Compound	Symmetry	Method	Volume per atom [Å3/atom]
orthorhombic Ag₂GeTeS₂	Imm2	r²SCAN+rVV10	25